Computed values

| Compound | Space group | Case | Theory | Remark | Isotropic ¹⁷⁷Hf hyperfine coupling a [MHz] | Axial ¹⁷⁷Hf hyperfine coupling b (A∥ = a + 2b) [MHz] |
|---|---|---|---|---|---|---|
| HfO2 | Pca21 | vacancy of O, charge -1, spin 1/2, on the O site with 4 Hf at a mean 2.18 Å, about C1 symmetry, nucleus: Hf with 6 O at 2.08 to 2.40 Å, with the most spin | r2SCAN on HSE06 geometries | hardly checked against measurements for such a metal; the electron may be partly the host's own; the orbital term is left out, and may be large; the isotropic part lacks core polarization | -10.5 | 3.82 |